Task: estimate the DFT (r2SCAN) result for a neutral Pd vacancy defect in palladium monotelluride (PdTe) in R3m (30-atom cell, Te-rich).
Answer: defect formation energy 0.20 eV